Task: estimate the DFT-r2SCAN result for an O atom (bonded to 2 In and 2 Zn; 3.83 Å from the defect) at an O vacancy (charge 0; the missing O was bonded to 1 In, 1 Ga and 1 Zn; nearest metals Ga at 1.6 Å, In at 2.4 Å, Zn at 2.5 Å, Zn at 2.8 Å and In at 3.0 Å) in amorphous phase of InGaZnO4 (270 K/ps quench) (remark: such values missed their lab check; a learned potential made the glass; it may ionize in a larger cell).
Answer: C_Q(¹⁷O) 2.47 MHz and electric-field-gradient (EFG) asymmetry η 0.87